Q: What does PBEsol give for a Se dopant on a P site (Se_{P}) (site 5 of 8) in In5Ga3P8 (No. 8) (on 1 of 24 sublattice sites) (remark: doubtful)?
A: The substitution energy is 0.09 eV.